Simulation summary

## gaseous InMeCl, name: chloro(methyl)indium
ωB97X-D3(BJ) results
Hirshfeld charge on the In atom: 0.44 e
Hirshfeld charge on the methyl ligand: -0.11 e
Hirshfeld charge on the Cl atom: -0.33 e
Hirshfeld spin population on the In atom: 0.65
Hirshfeld spin population on the methyl ligand: 0.27
Hirshfeld spin population on the Cl atom: 0.09